Simulation summary

clean α-MoO3(010), ligand transfer O* + BBr3 → O-BBr2* + Br*, which hands Br to a top Mo atom (originally bonded to 6 O), 1.29 nm^2 surface supercell by r2SCAN+rVV10 (remark: the slab may be too thin) -> bromine-molybdenum distance in the transition-state geometry, for the bond that forms 3.04 Å, boron-oxygen distance in the transition-state geometry, for the bond that forms 1.46 Å, r(B-Br) at the TS, bond broken 2.11 Å, lower bound on the imaginary frequency of the transition state 70 1/cm